{"formula": "Co_2 cluster on α-cristobalite SiO2(101) (2.4 OSiMe3/nm², 2.4 OH/nm²)", "case": "lowest in energy among the heaped or upright isomers", "xc": "r²SCAN+rVV10", "remark": "may include a change of the surface itself; an atom lies within the surface", "shortest Co-Co distance within the cluster [Å]": 2.18, "shortest distance to a surface O atom [Å]": 2.05, "net Bader charge on the cluster [e]": 0.19, "net Hirshfeld spin moment on the cluster [μB]": 4.0, "adhesion energy against the free cluster frozen in this shape (positive if bound) [eV]": 1.32}